When the barium palladium oxide BaPdO₃ [P6₃mc, hexagonal] is calculated with GGA-PBEsol, the bulk modulus is 70 GPa.
We ran MACE-MPA-0 (machine-learned potential) on As₇Ca₄P [Cm, monoclinic] and found that its bulk modulus is 48 GPa.
We ran PET-OMat-S (machine-learned potential) on the cesium potassium iodide Cs₂KI₃ [P3̄m1, trigonal] and found that its bulk modulus is 9 GPa.
We ran MACE-MPA-0 (machine-learned potential) on GeNb₄Si₃W₂ [Amm2, orthorhombic] and found that its bulk modulus is 228 GPa.
We ran MACE-MPA-0 (machine-learned potential) on the Hf-Mn-Ga compound Hf₅Mn₄Ga [P4/mmm, tetragonal] and found that its bulk modulus is 128 GPa.
When SnGeTe3 [Ima2] is calculated with GGA-PBEsol, the bulk modulus is 30 GPa.
When the Hf-Zr-Pt-Au compound HfZrPtAu [P4mm, tetragonal] is calculated with GGA-PBEsol, the bulk modulus is 158 GPa.
We ran DFT-LDA on the V-Co-Os compound V₄Co₃Os [Im3̄m, cubic] and found that its bulk modulus is 262 GPa.
We ran MACE-MPA-0 (machine-learned potential) on the Y-Ni-Ru-Ga compound Y₄Ni₂Ru₂Ga [Cm, monoclinic] and found that its bulk modulus is 90 GPa.
We ran MACE-MPA-0 (machine-learned potential) on the Mg-Co-Sn compound MgCoSn [P4/nmm, tetragonal] and found that its bulk modulus is 71 GPa.
When the La-Ni-Ga compound La₂Ni₂Ga [C2/c, monoclinic] is calculated with GGA-PBEsol, the bulk modulus is 82 GPa.
When the Ti-Rh compound Ti₂Rh₃ [I4/mmm, tetragonal] is calculated with GGA-PBEsol, the bulk modulus is 212 GPa.